Crystal & Space group & Case & Theory & Remark & Result \\
\hline
sillenite-type Bi$_{12}$VO$_{20}$ & - & - & r²SCAN+U & - & ΔH$_f$ -1.48 eV atom⁻¹ \\
Ca1 Ge1 N2 & I$\bar{4}$2d & $\mathrm{Vac_{N}}$ & r²SCAN with HSE06 band edges & The perfect crystal gains by a distortion that a defect or a carrier set off in another calculation, so it is probably unstable at 0 K, and these numbers are for the undistorted form & zero-phonon line for hole capture in charge state 0 2.32 eV; E$_{rel}$ (h⁺ capture at q = 0) 0.86 eV; mean phonon energy ħω for hole capture at q = 0 49 meV; lower bound on the Huang–Rhys factor S for hole capture in charge state 0 17.6; classical activation energy for non-radiative capture of a hole by the defect with charge 0 0.61 eV; peak emission energy E$_{em}$ for hole capture at charge 0 (if radiative) 1.46 eV \\
wurtzite aluminum nitride & P6$_3$mc & $\mathrm{Li_{Al}}$-$\mathrm{B_{Al}}$ pair & DFT-r2SCAN & - & E(0/1-) - E$_{VBM}$ 0.75 eV; E(1-/2-) - E$_{VBM}$ 1.56 eV \\
Ba1 O5 Pt1 Y2 & P4/mbm & (001)-oriented surface, terminated by half a plane of O over BaPt, from the bulk band edges & DFT-r2SCAN & - & ionisation energy 4.56 eV \\
K2ZrSi3O9 & P63/m & Zr on Si's site & DFT-HSE06 & - & E(0/1-) - E$_{VBM}$ 5.95 eV; E$_{CBM}$ - E(0/1-) 0.73 eV; E(1-/2-) - E$_{VBM}$ 6.29 eV; E$_{CBM}$ - E(1-/2-) 0.39 eV; E(2-/3-) - E$_{VBM}$ 6.49 eV; E$_{CBM}$ - E(2-/3-) 0.18 eV \\
KSnO(PO4) & Pna21 & O vacancy, site 4a at 0.24 0.54 0.68 & r²SCAN with HSE06 band edges & - & number of unpaired electrons in the +2 charge state 0.00; number of unpaired electrons in the 0 charge state 0.00; number of unpaired electrons in the -1 charge state 1; number of unpaired electrons in the -2 charge state 0.00 \\
polar orthorhombic zirconia & - & $\mathrm{Cr_{Zr}}$, defect formation energy minimized over growth conditions & r²SCAN with HSE06 band edges & - & defect formation energy E^f for a mid-gap Fermi level 0.73 eV \\
Ag1 La1 O2 & P6$_3$/mmc & (10$\bar{1}$0)-oriented surface, terminated by AgO$_2$ over 2 La, from the bulk band edges & DFT-HSE06 & - & CBM depth below vacuum 1.85 eV \\
triclinic tungsten trioxide & P$\bar{1}$ & $\mathrm{N_{O}}$, site multiplicity 2, Wyckoff letter i, coordinates 0.22, 0.03, 1.01 & r²SCAN with HSE06 band edges & - & zero-phonon line energy E$_{ZPL}$ for capture of an electron by the defect with charge 0 1.55 eV; relaxation energy for electron capture in charge state 0 0.97 eV; mean phonon energy E$_{ph}$ for capture of an electron by the 0 charge state 74 meV; lower-bound estimate of the Huang–Rhys parameter S for electron trapping in charge state 0 13.1; classical barrier height E$_b$ for radiationless electron capture at defect charge 0 0.08 eV \\
CaY5Se6 & C2/m & (001) surface, ending in half a plane of CaY2 over 3 Se & DFT-r2SCAN & - & surface energy γ 0.98 J/m2 \\
fluorite-type cobalt(II) fluoride & - & (111)-oriented surface, terminated by F over Co, from the bulk band edges & DFT-HSE06 & - & ionisation energy 8.21 eV \\
C$_9$H$_6$CoN$_6$O$_2$ & C2/m & (40$\bar{1}$)-oriented surface, terminated by N (out of C$_2$H$_4$N) over 3 N (out of C$_2$N$_3$), 2 C (out of C$_2$N$_3$), H$_2$N, N, 2 O, C, C$_2$H$_4$ (out of C$_2$H$_4$N) and 2 C & r²SCAN+rVV10 & - & change in distance of the outermost N atoms from the slab midplane on relaxation -0.19 angstrom \\